1. Ta7VC8 (space group P-1), neutral Va_C (site 1 of 4), cell size N_atoms = 32: DFT-HSE06 average DOS within approximately ±0.4 eV of the Fermi level 0.293 states/eV per atom
2. TiNb7 (space group I4/mmm), Hf_Nb (site 1 of 3), 1 of 28 replaced: DFT-HSE06 average DOS within approximately ±0.4 eV of the Fermi level 1.227 states/eV per atom
3. Ti2NbRu6Al3 (space group P-3m1), Ta_Nb, 1 of 4 replaced: DFT-HSE06 average DOS within approximately ±0.4 eV of the Fermi level 0.545 states/eV per atom
4. Mo2CrMn3 (space group R-3m): BLYP average DOS within approximately ±0.4 eV of the Fermi level 1.360 states/eV per atom
5. YScAgIn (space group F-43m), neutral Ag_In, cell size N_atoms = 32: vdW-DF3-opt1 average DOS within approximately ±0.4 eV of the Fermi level 0.933 states/eV per atom
6. Ag12In2Sn (space group I4/m): DFT-PBEsol average DOS within approximately ±0.4 eV of the Fermi level 0.265 states/eV per atom, formation energy referenced to the I4/m phases of Ag4In and Ag4Sn -1.167 meV/atom
7. Pd2Co3NiSn8 (space group P1): DFT-HSE06 average DOS within approximately ±0.4 eV of the Fermi level 0.365 states/eV per atom, formation energy referenced to the C2/m phases of PdNi2Sn4 and PdCo2Sn4 -3.017 meV/atom
8. Bi2Te3-type indium(III) telluride, Ta_In, Ta doping level: 12.5%: MS1 average DOS within approximately ±0.4 eV of the Fermi level 0.285 states/eV per atom
9. TaRh2Al (space group I4/mmm), neutral Va_Al, cell size N_atoms = 32: DFT-PBEsol average DOS within approximately ±0.4 eV of the Fermi level 0.414 states/eV per atom
10. ordered Sn0.5Si1.5GeC (space group P3m1), neutral Ge_Si (site 1 of 6), cell size N_atoms = 48: GFN1-xTB (tight binding) average DOS within approximately ±0.4 eV of the Fermi level 0.097 states/eV per atom
11. Co2Al5 (space group P63/mmc), Pb substituting for Co (12-fold site), 1 in 8: DFT-HSE06 average DOS within approximately ±0.4 eV of the Fermi level 0.292 states/eV per atom
12. monteponite (cadmium oxide), Lu_Cd, Lu doping level: 25%: DFT-r2SCAN average DOS within approximately ±0.4 eV of the Fermi level 0.100 states/eV per atom